Calculated properties

AlGa3Se4 in C2 by r2SCAN+D4 -> energy of formation -0.58 eV per atom
Ni8SnGe in C2/m by rVV10 (remark: doubtful: it includes the strain energy of another functional's geometry) -> energy of formation 0.04 eV per atom
BaSi2 in P4332 by r2SCAN meta-GGA -> energy of formation -0.43 eV per atom [experiment: BaSi2 (Pnma): formation enthalpy = -36.6 kcal/mol (298 K)]
CuIrZnZr in I-4m2 by r2SCAN meta-GGA -> energy of formation -0.44 eV per atom
S8Ta2VW in Pmm2 by DFT-LDA (remark: doubtful: it includes the strain energy of another functional's geometry) -> energy of formation -1.10 eV per atom
B2CoLaRu in I-4m2 by r2SCAN+rVV10 -> energy of formation -0.48 eV per atom
InN4ScY2 in Pmmm by DFT-LDA -> energy of formation -1.80 eV per atom
BaGaAlS4 in P4/nbm by DFT-LDA (remark: doubtful: it includes the strain energy of another functional's geometry) -> energy of formation -1.43 eV per atom
TiPtNiZn in I-4m2 by DFT-LDA (remark: doubtful: it includes the strain energy of another functional's geometry) -> energy of formation -0.65 eV per atom
SiZn2 in Immm by PET-OMat-S (machine-learned potential) -> energy of formation 0.21 eV per atom
Ga2Sr in P6/mmm by OFR2 -> energy of formation -0.57 eV per atom
MoNi2Pt in I4/mmm by HSE06 hybrid DFT (remark: doubtful: it includes the strain energy of another functional's geometry) -> energy of formation -0.04 eV per atom
S4Sn5Te in R-3m by DFT-LDA -> energy of formation -0.48 eV per atom
ZrMo2O8 in P-3m1 by MS-B86bl (remark: doubtful: it includes the strain energy of another functional's geometry) -> energy of formation -2.27 eV per atom
Si2TiV in Pmc2_1 by TPSS -> energy of formation -0.62 eV per atom
Ca2I6InK in R3 by MS2 (remark: doubtful: it includes the strain energy of another functional's geometry) -> energy of formation -1.51 eV per atom
HfPtS2Te4Zr in Cm by BLYP (remark: doubtful: it includes the strain energy of another functional's geometry) -> energy of formation -0.70 eV per atom
Au4Cs3Rb in Pm-3m by r2SCAN-L -> energy of formation -0.38 eV per atom
Ba2P in Pnnm by PET-OMat-S (machine-learned potential) -> energy of formation -0.80 eV per atom
Co2MoSi3 in P-4m2 by r2SCAN meta-GGA -> energy of formation -0.35 eV per atom
Na4CaSb2 in R-3m by PET-OMAD-S (machine-learned potential) -> energy of formation -0.55 eV per atom
Mg5HgS2Se2Te2 in P1 by HSE06 hybrid DFT -> energy of formation -1.13 eV per atom
H2HfS in R-3m by SCAN+rVV10 -> energy of formation -0.96 eV per atom
Ba2La2Ag2SeS5 in Cm by WC (remark: doubtful: it includes the strain energy of another functional's geometry) -> energy of formation -1.74 eV per atom